DFT results

Task: estimate the WC result for InNi2Al (P4/mmm).
Answer: density of states N(E) averaged over approximately EF ± 0.2 eV 0.451 states/eV per atom and Fermi-surface average of vF 6.349 10⁵ m/s

Task: estimate the r2SCAN+rVV10 result for C2FeLu (P4/nmm).
Answer: density of states N(E) averaged over approximately EF ± 0.2 eV 0.408 states/eV per atom, near-EF spin polarization -25.48 % and largest atomic spin magnetic moment 2.057 Bohr magnetons

Task: estimate the PBEsol result for Ag4CdSc5 (P4/mmm) (remark: doubtful: the average over energy may be far from the value at the Fermi level itself, and can even change the other way).
Answer: density of states N(E) averaged over approximately EF ± 0.2 eV 0.898 states/eV per atom

Task: estimate the PBEsol result for AlFe2Hf (Fm-3m) (under uniaxial strain of +2% in the [110] direction).
Answer: density of states N(E) averaged over approximately EF ± 0.2 eV 1.024 states/eV per atom, Fermi-surface average of vF 2.053 10⁵ m/s, near-EF spin polarization -72.50 %, largest atomic spin magnetic moment 0.517 Bohr magnetons, strain energy per atom 4.244 meV atom⁻¹ and σ (uniaxial, tension positive) 5.127 GPa

Q: What does PBEsol give for CuO2Tl (P6_3/mmc) (+3% (0001) biaxial strain) (remark: doubtful: the average over energy may be far from the value at the Fermi level itself, and can even change the other way)?
A: The density of states N(E) averaged over approximately EF ± 0.2 eV is 0.655 states/eV per atom.

Q: What does HSE06 give for LaCo2Ga2 (P4/nmm)?
A: The density of states N(E) averaged over approximately EF ± 0.2 eV is 0.440 states/eV per atom.

Q: What does AM05 give for Ba2NbO6Ti (P4/mmm) (+2.25% shear deformation between [100] and [001])?
A: The density of states N(E) averaged over approximately EF ± 0.2 eV is 0.202 states/eV per atom, the strain energy per atom is 2.169 meV atom⁻¹ and the shearing stress is 2.376 GPa.

Task: estimate the r2SCAN+SOC result for Ag5Ca4Sr (P4/mmm) (+0.5% (001) biaxial strain).
Answer: density of states N(E) averaged over approximately EF ± 0.2 eV 0.679 states/eV per atom

Q: What does r²SCAN give for PuSe2 (P4/nmm) (+1% (001) biaxial strain)?
A: The density of states N(E) averaged over approximately EF ± 0.2 eV is 0.631 states/eV per atom, the near-EF spin polarization is 75.15 %, the largest atomic spin magnetic moment is 5.008 Bohr magnetons, the strain energy per atom is 2.054 meV atom⁻¹ and the ⟨σ∥⟩ (tension positive) is 1.547 GPa.

Q: What does SCAN give for InOSc2 (R-3m)?
A: The density of states N(E) averaged over approximately EF ± 0.2 eV is 0.300 states/eV per atom and the Fermi-surface average of vF is 5.051 10⁵ m/s.

Task: estimate the PBEsol result for AuCu3-type Pb3U (remark: not the ground state).
Answer: density of states N(E) averaged over approximately EF ± 0.2 eV 2.610 states/eV per atom, Fermi-surface average of vF 1.502 10⁵ m/s, near-EF spin polarization 68.93 %, G_VRH 12.21 GPa, E_Hill 34.45 GPa and c11 67.28 GPa

Q: What does r²SCAN give for Sn2SiGe5C2 (Cm) (+2% biaxial strain in the (001) plane)?
A: The density of states N(E) averaged over approximately EF ± 0.2 eV is 0.072 states/eV per atom, the strain energy per atom is 7.685 meV atom⁻¹ and the ⟨σ∥⟩ (tension positive) is 3.151 GPa.